HSE predicts that RuIn3 in P42/mnm (uniaxially strained by -2.4% along [100], zero transverse strain) (remark: doubtful: the k-points may have missed a band edge, or a crossing of bands) has a calculated bandgap energy of 0.52 eV.
HSE gives La2YScO6 in P-6m2 (-3% uniaxial strain along [0001]) a calculated bandgap energy of 3.03 eV.
r2SCAN+D3(BJ) gives C16H16N2Te4 in P-1 a formation energy from the elements of 0.09 eV atom⁻¹.
M06-2X predicts that Cs2SeS2 in Cmc21 (uniaxially strained by -3% along [001], zero transverse strain) has a calculated direct band gap of 4.476 eV.
r²SCAN predicts that GaTeS in P21/c has a formation energy from the elements of -0.45 eV atom⁻¹.
GGA-PBEsol gives MnRu5Ga4 in P4/mmm a K_0 of 234 GPa.
SevenNet-0 (machine-learned potential) gives Ta4RuCo7 in P2/m a cell volume per atom of 13.1 Å³ per atom.
r2SCAN0 predicts that Ga6P2AsSb3 in P3m1 (fixed Al6P2AsSb3 cell) (remark: doubtful) has a calculated direct band gap of 0.588 eV.
r²SCAN predicts that FeGe4S2Te3 in Cm has a magnetization M of 0.34 μB per atom.
LAK gives SnGe4Se3Te2 in I4mm (+2% biaxial strain in the (110) plane) a CBM effective mass of 0.19 m₀.
LDA predicts that B8 magnesium telluride (+4.5% biaxial strain parallel to (0001)) has a CBM effective mass of 0.26 m₀.
HSE predicts that TlCrIO6 in C2 (120° spin-spiral state) (remark: doubtful) has a calculated bandgap energy of 1.50 eV.